Computed values

Calculations on MnScZrS4 (Imma) with r2SCAN yield an average discharge voltage to a 0.05 V cutoff vs. Li metal of 0.74 V, a lithium storage capacity with a lower cutoff voltage of 0.05 V of 671 mAh/g and a ΔV/V0 after Li uptake to a lower cutoff of 0.05 V of 65 %. Calculations on ZrTa2O6(O2) (F222) with r2SCAN yield an average discharge voltage to a 0.05 V cutoff vs. Li metal of 1.23 V, a lithium storage capacity with a lower cutoff voltage of 0.05 V of 553 mAh/g and a ΔV/V0 after Li uptake to a lower cutoff of 0.05 V of 54 %. Calculations on ScZrS2 (R-3m) with r2SCAN+rVV10 yield an average discharge voltage to a 0.05 V cutoff vs. Li metal of 0.24 V, a lithium storage capacity with a lower cutoff voltage of 0.05 V of 535 mAh/g and a ΔV/V0 after Li uptake to a lower cutoff of 0.05 V of 97 %. Calculations on TaO2 (P2_1/c) with r2SCAN+rVV10 yield an average discharge voltage to a 0.05 V cutoff vs. Li metal of 0.80 V, a lithium storage capacity with a lower cutoff voltage of 0.05 V of 503 mAh/g and a ΔV/V0 after Li uptake to a lower cutoff of 0.05 V of 89 %. Calculations on Ta2O3 (P4/m) with r2SCAN+rVV10 yield an average discharge voltage to a 0.05 V cutoff vs. Li metal of 0.79 V, a lithium storage capacity with a lower cutoff voltage of 0.05 V of 392 mAh/g and a ΔV/V0 after Li uptake to a lower cutoff of 0.05 V of 80 %. Calculations on Ta2NbO8 (P-1) with r2SCAN yield an average discharge voltage to a 0.05 V cutoff vs. Li metal of 0.99 V, a lithium storage capacity with a lower cutoff voltage of 0.05 V of 736 mAh/g and a ΔV/V0 after Li uptake to a lower cutoff of 0.05 V of 83 %. With r2SCAN, we obtain for NiMn2S4 (Fd-3m) an average discharge voltage to a 0.05 V cutoff vs. Li metal of 1.62 V, a lithium storage capacity with a lower cutoff voltage of 0.05 V of 722 mAh/g and a ΔV/V0 after Li uptake to a lower cutoff of 0.05 V of 90 %. With r2SCAN+rVV10, we obtain for Sc7Zr2S11 (C2/m) an average discharge voltage to a 0.05 V cutoff vs. Li metal of 0.29 V, a lithium storage capacity with a lower cutoff voltage of 0.05 V of 694 mAh/g and a ΔV/V0 after Li uptake to a lower cutoff of 0.05 V of 90 %.